Simulation summary

A Ga atom (with a share of the trapped electrons; neighbours O at 1.89, 1.93 and 1.94 Å; nearest metal Zn at 2.82 Å; 1.9 Å from the defect) at an O vacancy (charge 0; the missing O was bonded to 2 In, 1 Ga and 1 Zn; nearest metals Zn at 1.8 Å, Ga at 1.9 Å, In at 2.6 Å, In at 2.6 Å and Ga at 3.3 Å) in InGaZnO$_{4}$ (amorphous, low density, 4.75 g/cm³) was studied in r²SCAN (remark: a learned potential made the glass), where its change in atomic-sphere s occupancy Δn$_{s}$ (same atom, with the defect minus without) equals 0.11.